Calculated properties

compound; space group; system; functional; average nearest-neighbor distance [Å]; geometric slab thickness excluding atomic radii [Å]; minimum interatomic distance [Å]
MgYAu2(10-10) surface; P63/mmc, #194; film 12.0 angstroms in thickness; r²SCAN; 2.781; 10.46; 2.703
LaPtRhGe2; P4/nmm; (100) surface, 4.3 Å film; r²SCAN; 2.538; 2.668; 2.429
YPtP(11-20) surface; P-6m2, #187; film 12.2 angstroms in thickness; r²SCAN; 2.543; 10.44; 2.329
CaPt2AlSi(100) surface; P4/nmm, #129; film 16.5 angstroms in thickness; r²SCAN; 2.560; 14.72; 2.346